First-principles data

crystal; space group; system; theory; remark; result
AgCu3Au4Sn4; C2/m, no. 12; (0 1 0) surface, d_slab = 19.6 Å; r2SCAN; -; "average nearest-neighbor distance 2.717 Å; film thickness t from the outermost nuclear positions 17.33 Å; separation of the closest pair of atoms 2.641 Å"
bismuth platinate pyrochlore; -; Al on the Pt site, 1 in every 8 substituted; r²SCAN+rVV10; -; substitution energy -6.03 eV
WNi12Zn3; P4/mmm; Co substituting for Ni (site 4 of 5), 4.17% Co; PBEsol+DMFT; -; "maximum dynamically screened moment of a d shell in the paramagnetic state 0.260 Bohr magnetons; maximum equal-time d-shell moment 1.456 Bohr magnetons"
V9Ir; C2/m, no. 12; (0 1 0) surface, d_slab = 8.4 Å; r2SCAN; -; calculated E_gap 0.00 eV
Ti8Si2C3N3; P-3m1, no. 164; Zr on the Ti site (next to 6 N), 12.5% Zr doping; r2SCAN; -; near-Fermi-level density of states (DOS, window half-width ≈ 0.4 eV) 0.305 states/eV per atom
CsAgS3; C2/c, no. 15; -; r²SCAN+D3(BJ); -; conduction-band effective mass 0.47 m0
RuRh2; I4/mmm, no. 139; (0 0 1) surface, d_slab = 11.3 Å; PBEsol; -; vacuum work function 4.92 eV
Ca8Mg2Rh; C2/m, no. 12; (0 0 1) surface, d_slab = 20.1 Å; r2SCAN; -; γ_surf 0.53 J/m²
La4Pd3PtP2As2O4; Fmm2; -; MS-B86bl; doubtful: it includes the strain energy of another functional's geometry; formation energy per atom -1.92 eV per atom
MgGa5; C2/m, no. 12; neutral Mg monovacancy, 36 atoms/cell; HSE06; -; near-Fermi-level density of states (DOS, window half-width ≈ 0.4 eV) 0.323 states/eV per atom
Mg2Sc3Pd4; -; slab model of the (0001) surface, around 9 Å in thickness, indices relative to the ordered structure's axes, outermost Sc exchanged for Zr; SOGGA; -; near-Fermi-level density of states (DOS, window half-width ≈ 0.2 eV) 0.923 states/eV per atom
NiAl5; I4/mcm, no. 140; Si on the Al site (10-fold site), 1 in every 40 substituted; PBEsol; -; near-Fermi-level density of states (DOS, window half-width ≈ 0.4 eV) 0.295 states/eV per atom
ordered Ge0.75Si0.25; P3m1, no. 156; As on the Si site (site 1 of 4), 1 in every 12 substituted; r2SCAN; -; substitution energy 0.49 eV
Nb3GaC; Cmcm, no. 63; -; r2SCAN; -; "reflectivity R(λ = 589 nm) 53.35 %; refractive index n (λ = 589 nm) 3.525; refractive index n (λ = 193 nm) 2.070; k (193 nm) 2.248"
MgZn2Te3; I-4m2, no. 119; (1 0 0) surface, d_slab = 8.7 Å; r2SCAN; -; ionization energy 5.67 eV
La2AgF8; C2/m, no. 12; (0 1 0) surface, d_slab = 11.3 Å; HSE06; -; vacuum work function 6.52 eV